Simulation summary

[transition-state theory on rev-vdW-DF2//r2SCAN+rVV10] methylated amorphous SiO2 as a model for SiOCH, with 2.8 Si–CH3 nm⁻² and 1.4 OH nm⁻², reaction Ru(tmm)(CO)3 → Ru(tmm)(CO)2* + CO (Ru(tmm)(CO)3 = tricarbonyl(trimethylenemethane)ruthenium) at a full inhibitor layer of acetic acid (bound by AcOH + OH* → C2H3O2* + H2O; 0.7 per nm²), surface cell area 1.45 nm², p = 10 Pa (remark: not checked against measurements; an unconfirmed saddle; one patch of a glass that a learned potential made; the slab may have a lower form; with estimated vibrations): Arrhenius activation energy of the reaction from the adsorbed state at 250 °C = 1.72 eV, decadic logarithm of the rate coefficient in s⁻¹ for reaction out of the adsorbed state at 250 °C = -3.5, log10 kr (reverse reaction, kr in s⁻¹) at 250 °C = 10.2, log10 of the reaction probability at 250 °C = -17.7